First-principles data

the reaction Zn(C2H5)2* → Zn(C2H5)* + C2H5* on Ir(111) precovered with 3.1 acac per nm², 1.61 nm² cell, acac: acetylacetonate by harmonic transition-state theory on r2SCAN+rVV10//rev-vdW-DF2 (remark: the same calculation in rev-vdW-DF2 missed its lab check on clean surfaces' barriers; it may split as it lands; the layer has a lower arrangement that the search missed; the layer rearranges into a higher form than its reference, and a lower one may exist; the search may have missed a lower arrangement of the layer; getting through the layer probably has a higher barrier; may be too fast, as any rise to the separated fragments isn't counted) → base-10 logarithm of the forward reaction rate constant in s⁻¹ at 200 °C 9.4, base-10 logarithm of the forward reaction rate constant in s⁻¹ at 300 °C 9.6, base-10 logarithm of the forward reaction rate constant in s⁻¹ at 400 °C 9.7
reaction Rh(MeCp)(chd)* → Rh(cyclo[CH2CHCHCHCHCH])(MeCp)* + H* on Rh(211) precovered with 7.9 NH per nm², 1.78 nm² cell, chd: 1,3-cyclohexadiene by harmonic transition-state theory on RPBE//rev-vdW-DF2 (remark: the barrier may be too low, as DFT didn't follow the whole path; may be too fast, as any rise to the separated fragments isn't counted; the reactant is unbound in this method, so this means little) → base-10 logarithm of the forward reaction rate constant in s⁻¹ at 200 °C -33.9, base-10 logarithm of the forward reaction rate constant in s⁻¹ at 300 °C -26.2, base-10 logarithm of the forward reaction rate constant in s⁻¹ at 400 °C -20.8
reaction Ru(CH2CHCHCH2)(PhEt)* → Ru(CH2CHCHCH2)* + PhEt* on Ru(0001) precovered with 10.1 H per nm², 1.59 nm² cell, PhEt: ethylbenzene by harmonic transition-state theory on RPBE//rev-vdW-DF2 (remark: an adsorbate's ring lies on the surface, and has nearly left its metal; the search may have missed a lower arrangement of the layer; may be too fast, as any rise to the separated fragments isn't counted) → base-10 logarithm of the forward reaction rate constant in s⁻¹ at 200 °C 12.8, base-10 logarithm of the forward reaction rate constant in s⁻¹ at 300 °C 13.0, base-10 logarithm of the forward reaction rate constant in s⁻¹ at 400 °C 13.1
reaction Ru(Me-amd)2(CO)2* → Ru(Me-amd)(CO)2* + Me-amd* on Al-terminated RuAl(100) precovered with 2.5 CH3 per nm², 1.61 nm² cell, Me-amd: N,N'-dimethylacetamidinate by harmonic transition-state theory on r2SCAN+rVV10//rev-vdW-DF2 (remark: the same calculation in rev-vdW-DF2 missed its lab check on clean surfaces' barriers; the barrier may be far too high, as the path may not begin at the reactant's lowest pose; DFT didn't follow the whole path; may be too fast, as any rise to the separated fragments isn't counted) → base-10 logarithm of the forward reaction rate constant in s⁻¹ at 200 °C 4.9, base-10 logarithm of the forward reaction rate constant in s⁻¹ at 300 °C 6.6, base-10 logarithm of the forward reaction rate constant in s⁻¹ at 400 °C 7.7
splitting of surface-bound HI into hydrogen and iodine adatoms on the (110) face of molybdenum already carrying 12.5 CO per square nanometer, surface cell area 1.12 nm² by harmonic transition-state theory on optB88-vdW//rev-vdW-DF2 (remark: the same calculation in rev-vdW-DF2 missed its lab check on clean surfaces' barriers; the saddle is mainly another motion than the bond's breaking) → base-10 logarithm of the forward reaction rate constant in s⁻¹ at 200 °C 1.6, base-10 logarithm of the forward reaction rate constant in s⁻¹ at 300 °C 3.3, base-10 logarithm of the forward reaction rate constant in s⁻¹ at 400 °C 4.5, log10(k_rev/s⁻¹) at 300 °C, per site at unit coverages -1.1, base-10 logarithm of the reaction probability per incident gas molecule at 300 °C, if not blocked by the layer -8.8
SiH₃CH₂CHCH₂* → CH₂CHCH₂* + SiH₃* step on the Ni/Si-terminated NiSi(010) slab (bulk axes ordered b < a < c) by harmonic transition-state theory on r2SCAN+rVV10//rev-vdW-DF2 (remark: the same calculation in rev-vdW-DF2 missed its lab check on barriers; a much lower path may exist) → base-10 logarithm of the forward reaction rate constant in s⁻¹ at 200 °C -4.1, base-10 logarithm of the forward reaction rate constant in s⁻¹ at 300 °C -0.9, base-10 logarithm of the forward reaction rate constant in s⁻¹ at 400 °C 1.3, log10 of the reaction probability per incident gas molecule at 300 °C 0.0